Calculations on LiBaPb2MgF9 in Cm with an optimally tuned hybrid (PBE-based, with a spin-orbit correction) yield a calculated E_g^dir − E_g (optimally tuned hybrid) of 0.09 eV.
Calculations on Tl2Cu2HfTe4 in P42/mcm with r2SCAN+rVV10 yield a theoretical density of 7.77 g/cm³, an energy relative to competing phases of 36 meV per atom and an E_coh of 3.75 eV atom⁻¹.
Calculations on YPtGe in Pnma with DFT (r2SCAN) yield a theoretical density of 10.19 g/cm³, an energy relative to competing phases of -82 meV per atom, an E_coh of 5.79 eV atom⁻¹ and a DOS(E_F) of 0.39 per eV per atom.
Calculations on TlWSbO6 in Ima2 (temperature: 1200) with PET-MAD yield a mean linear thermal expansion coefficient from 300 to 1200 K by molecular dynamics with a universal interatomic potential of 4.9 ppm/°C.
With DFT (r2SCAN), we obtain for Sc4Zr3O12 in P-1 a volume of 11.7 Å3/atom.
Calculations on Rb3FeO4 in Imm2 with r2SCAN+U yield a highest magnetic moment on any atom of 2.34 μB, a magnetization of 0.21 T and an energy of the lowest non-ferromagnetic order relative to the ferromagnetic state of 1.3 meV per magnetic atom.
Calculations on LiCaYF6 in P3 with DFT (r2SCAN) yield a theoretical density of 4.05 g/cm³, an energy relative to competing phases of 25 meV per atom and an E_coh of 5.55 eV atom⁻¹.
With r2SCAN+U, we obtain for CuCr2O7 in P2_1 a net magnetization of 0.10 μB per atom.
Calculations on Ca2RhRuO6 in C2/m with DFT (r2SCAN) yield a highest magnetic moment on any atom of 1.31 μB, a magnetization of 0.10 T, an absolute DOS spin polarization at E_F of 98 % and an energy of the lowest non-ferromagnetic order relative to the ferromagnetic state of -51 meV per magnetic atom.
With a test of r2SCAN+U's magnetic order (no splitting calculated), we obtain for BaMn2O3 in Immm a mean AM spin splitting at the HSE06 level of 0.000 eV.
With DFT-PBE, we obtain for Heusler ScPt2Al a B_0 of 155 GPa.
With DFT (r2SCAN), we obtain for CdReF6 in P4/m a highest magnetic moment on any atom of 1.43 μB, a magnetization of 0.00 T and an energy of the lowest non-ferromagnetic order relative to the ferromagnetic state of -55.5 meV per magnetic atom.